Computed values

crystal & symmetry & case & theory & remark & result \\
\hline
a-SiO$_2$ (4.1 OH/nm²) & - & C atom (in C4H12NSi; bonded to 3 H and C; one of 3 alike) of the adsorbed product of the step O-H* + SiH2(NHtBu)2 → O-SiH2(NHtBu)* + tBuNH2, at a coverage of 0.69/nm² & HSE06 ΔSCF on r²SCAN+rVV10 geometries & its lab check passed, but had no case like this; one small patch, and a learned potential made the glass; the surface is metastable, as it has a lower form; the product may have lower forms & BE(C 1s) relative to E$_{vac}$ of the surface prior to adsorption (single-line experimental calibration) 290.02 eV \\
AlN (wurtzite), Ca content 8.33% and Si content 8.33% of cation sites & - & stress-free, one Al$_{40}$Ca$_4$Si$_4$N$_{48}$ SQS, homogeneous ferroelectric reversal along the path through the layered-hexagonal nonpolar reference & r2SCAN meta-GGA & the same calculation in r2SCAN+rVV10 missed its lab check; real films switch at far lower fields & E$_c$,int from the path's maximum slope, forward direction 34.1 MV/cm; intrinsic coercive field from max. dE/dP along the path, backward switching 34.2 MV/cm \\
tetragonal SrTiO$_3$(001) (clean, SrO-terminated) & - & etch step PF3(g) → F (on 3 Sr and 1 Ti) + PF2 (on 1 O and 2 Sr) (PF3 breaking its P-F bond), 1.21 nm^2 surface supercell & r²SCAN+rVV10 & the saddle covers only a later part of the step; the saddle may be that of another motion & interatomic F-P distance in the activated complex (bond cleaved by the reaction) 2.66 Å; lower limit of the imaginary vibrational frequency at the transition state 46 cm^-1 \\
bimolecular gas-phase insertion step SiH$_2$ + InF$_3$ → In(SiH$_2$F)F$_2$ & - & - & PBE0-D3(BJ)//ωB97X-D3(BJ) & - & molar reaction enthalpy Δ$_r$H at T = 298 K -373.0 kJ/mol \\
an isolated pair of neutral Cr and Y atoms & - & lowest electronic state found & scalar-relativistic r²SCAN & - & energy separation of the two lowest-lying electronic configurations found at an internuclear distance of 1.4 Å 0.56 eV; energy separation of the two lowest-lying electronic configurations found at an internuclear distance of 1.5 Å 0.04 eV; energy separation of the two lowest-lying electronic configurations found at an internuclear distance of 1.6 Å 0.47 eV; energy separation of the two lowest-lying electronic configurations found at an internuclear distance of 2 Å 0.66 eV; energy separation of the two lowest-lying electronic configurations found at an internuclear distance of 2.2 Å 0.47 eV \\
bare Ru(0001) & - & reaction Hf(NMe2)4 → Hf(NMe2)3* + NMe2* (Hf(NMe2)4 = tetrakis(dimethylamido)hafnium) at a full inhibitor layer of acetylacetone (enol) (bound by Hacac → C5H7O2* + ½ H2; 2.5 per nm²), less one molecule per cell,, 1.57 nm² cell & rev-vdW-DF2//r²SCAN+rVV10 & not checked against measurements; from a constrained structure, not a true saddle; the inhibitors move aside, over an unknown barrier & apparent activation energy relative to the separated reactants 0.94 eV; surface reaction barrier starting from the adsorbed state 1.76 eV; ΔE$_{TS}$, inhibited minus uninhibited surface, each at its best site 3.50 eV \\
freestanding (001)-oriented ZrO$_2$ thin film 6 cation layers thick, cut from the ferroelectric orthorhombic Pca2_1 phase & - & ε$_{biaxial}$ = -3%, bare slab, polar axis ∥ [001], +/− faces defined by as-cut P & r²SCAN on r²SCAN+rVV10 geometries & not checked against measurements; the film left that phase as it relaxed, and what it became depends on the search & surface excess energy per unit area, averaged over both sides and referenced to the equally strained crystal 1.270 J/m^2; relative energy (unstrained monoclinic P21/c bulk taken as zero) 487.9 meV per cation; electron potential energy in vacuum outside the positive polar surface minus that outside the negative one 0.00 eV \\
low-density a-InGaZnO$_4$ (ρ = 4.75 g/cm³) & - & O atom (bonded to 2 In and 1 Zn; to 2 In, 1 Ga and 1 Zn without the defect; 3.28 Å from the defect) at interstitial H (charge +1; as a hydroxyl; nearest metals In at 2.6 Å, In at 2.6 Å, Zn at 2.8 Å, In at 2.8 Å and Zn at 3.0 Å) & HSE06 on r²SCAN geometries & such values missed their lab check; a learned potential made the glass & ¹⁷O quadrupolar coupling constant C_Q 4.67 MHz \\
unsupported 8-cation-layer HfO$_2$ (011) slab cleaved from the monoclinic P21/c phase & - & surface oxygen replaced by fluorine (2 F per O), 2 O exchanged per side per 37 Å² & one-shot HSE06 on r²SCAN+rVV10 orbitals and geometries & not checked against measurements; the k-mesh can miss a band edge & VBM depth below the mean vacuum level of the two faces 10.51 eV; χ (mean of both faces) 4.61 eV; calculated energy gap (counting any surface states) 5.9 eV \\
Al–Mn pair (neutral atoms, isolated) & - & unrestricted formalism, lowest electronic state obtained & scalar-relativistic r²SCAN & - & ⟨S²⟩ at 1 Å 2.01; ⟨S²⟩ at 1.1 Å 2.02; ⟨S²⟩ at 1.2 Å 6.07; ⟨S²⟩ at 1.3 Å 6.08; ⟨S²⟩ at 1.4 Å 6.11; ⟨S²⟩ at 1.5 Å 6.16 \\
single O$_2$ molecule in an interstitial position in amorphous 1:2 In-Ga oxide & - & adjacent to a void, where the charge 0 state is a triplet O$_2$ molecule with no metal bound to either O & HISS & a learned potential made the glass; not checked against measurements, and a related check on crystals missed; one site in one model; includes a lasting rearrangement of the glass & effective electron–electron correlation energy U -0.37 eV \\
the reaction Si(CH3)(OH)* → SiCH3* + OH* on Mo(110) & - & - & r²SCAN+rVV10//rev-vdW-DF2 & not checked against measurements & energy of reaction with all species adsorbed separately -0.80 eV \\
non-polar orthorhombic Hf$_{0.5}$Zr$_{0.5}$O$_2$ (space group Pbcn) doped with 18.8 cat.% Sn & - & fully relaxed, single Hf$_{13}$Zr$_{13}$Sn$_6$O$_{64}$ SQS & r²SCAN+rVV10 & not checked against measurements & relative energy (polar Pca2_1 phase = 0) 14.3 meV per formula unit \\
diamond cubic Si & Fd-3m & interstitial Zr, in its lowest form at each charge & r2SCAN meta-GGA & the spin is unsure & relaxation volume in charge state +1 with the Fermi level at the valence band maximum 16.2 Å3; relaxation volume at charge +1, Fermi level at the bottom of the conduction band 13.4 Å3; strain derivative of the defect formation energy, dE_f/dε, for biaxial tension in the (001) plane, q = +1, E$_F$ at the VBM -124 meV/%; strain sensitivity of the charged-state formation energy at the VBM, q = +1, uniaxial tensile stress along [110], signed per unit tensile strain -58 meV/% \\
Al3Sc & Pm-3m & Co on Sc's site & optB86b-vdW on r²SCAN geometries & not checked against measurements & heat of solution of cobalt (references: bulk Co and bulk Sc) 2.18 eV \\
otherwise clean Si$_{0.75}$Ge$_{0.25}$(001)-(2×1) coherently strained to Si (−1.0% strain) & - & reaction H* + H* → H2(g) (recombinative desorption) at the two atoms of one dimer (Si-H and Si-H), periodic surface cell, 2.36 nm² & transition-state theory on RPBE//r²SCAN+rVV10 & r2SCAN+rVV10 missed its lab check on barriers; one random arrangement of the alloy & log10 of k in 1/s for the activated step at a temperature of 400 °C -3.2; log10 of k in 1/s for the activated step at a temperature of 600 °C 0.7; log10 of k in 1/s for the activated step at a temperature of 800 °C 3.1; log10 of k in 1/s for the activated step at a temperature of 1000 °C 4.7 \\
3C-carborundum & - & Ni$_{Si}$ defect, total spin moment of 0 μB in the +2 charge state and 1 μB in the +1 charge state & HSE06 hybrid DFT & such values missed their lab check & reorganisation energy λ for q = +2, starting at the q = +1 equilibrium geometry 0.24 eV; S$_{HR}$ in charge state +2, from the geometry of charge state +1 3.9; effective phonon frequency ħΩ for charge state +2 in the +2/+1 configuration coordinate diagram 51 meV; reorganisation energy λ for q = +1, starting at the q = +2 equilibrium geometry 0.26 eV; S$_{HR}$ in charge state +1, from the geometry of charge state +2 4.0; effective phonon frequency ħΩ for charge state +1 in the +2/+1 configuration coordinate diagram 54 meV \\
Ti(HBr)(NH)Br$_3$* → Ti(NH)Br$_3$* + HBr* on N/Ti-terminated TiN(100) & - & - & RPBE//rev-vdW-DF2 & freeing the products takes more than this barrier; a reactant or product has no intact minimum; the top lies below the separated reactants or products & barrier height from the adsorbed reactant to the transition state -0.06 eV \\
regular O atom near the a-Al$_2$O$_3$/a-In$_3$GaZn$_2$O$_8$ interface & - & 3.2 Å into the amorphous Al2O3 from interface 2, total charge +1, reaction: O-H → H on another O, sought towards the channel's middle & r²SCAN + transition-state theory with a kT/h prefactor & one path at one site in one model; the bonds that change differ from those named; the products have a lower arrangement; not checked against measurements & log10 of the backward rate constant in s⁻¹, including ZPE correction, at 125 °C 1.0; log10 of the backward rate constant in s⁻¹, including ZPE correction, at 400 °C 6.1 \\
gas-phase reaction CrO2(NEtMe)2 → CrO2(NEtMe) + NEtMe & - & - & PBE0-D3(BJ) & not checked against measurements & enthalpy of bond dissociation at 298 K 215.7 kJ/mol; reaction entropy change at 298 K, 1 bar 202 J/(mol K) \\
gas-phase reaction FeI → Fe + I & - & - & a collision-limit estimate on CCSD(T)//PBE0-D3(BJ) & not checked against measurements; a ground state's spin is unsure; a large T1 diagnostic & log10 of an upper bound on the high-pressure rate constant in s⁻¹ at 200 °C -4.4; log10 of an upper bound on the high-pressure rate constant in s⁻¹ at 300 °C -1.1; log10 of an upper bound on the high-pressure rate constant in s⁻¹ at 400 °C 1.2 \\
clean β-Si$_3$N$_4$(0001) surface & - & Cl atom (in Cl3Si; bonded to Si, and to Si of the surface) of reacted SiCl4 (split into Cl3Si (on N and Si) and Cl (on Si)), at a coverage of 0.67/nm² & r²SCAN+rVV10 & the surface is metastable, as it has a lower form; other products may be lower & Cl–Si bond length 2.15 Å; chlorine–silicon bond distance to the surface 2.31 Å; height along the surface normal, measured from the adsorbate-free slab's topmost heavy atom 1.7 Å \\
Ni substituting for W at the Σ7 (321)[-111] symmetric tilt grain boundary in bcc W & - & one Ni atom per 0.38 nm² of GB area, tension normal to the GB at 0 K, lateral lattice parameters fixed, 60-site bicrystal, minimum width 5.5 Å, GB spacing 13 Å, strain relative to the length of the clean bicrystal & r2SCAN meta-GGA & - & distance between the Ni-W neighbours that the load stretches most (at the highest stress) 3.67 Å; radius of the largest void, to the nearest nucleus (at the highest stress) 2.3 Å; largest lateral slip between neighbouring atoms (at the highest stress) 0.9 Å \\
amorphous oxide with a metal composition of In:Ga:Zn = 1:3:2 & - & O atom (neighbours Ga at 1.86 Å (which has 4 O), Zn at 1.97 Å (4 O), In at 2.14 Å (5 O); 2.59 Å from the defect) at an O vacancy holding two H (charge 0; as two H on metals; the missing O was bonded to 1 In, 1 Ga and 2 Zn; nearest metals Zn at 1.7 Å, Ga at 1.9 Å, Zn at 2.3 Å, In at 2.4 Å and Zn at 3.5 Å) & r²SCAN ΔSCF & not checked against measurements; a learned potential made the glass & ΔBE(O 1s) relative to the O mean in the defect-free film -0.09 eV \\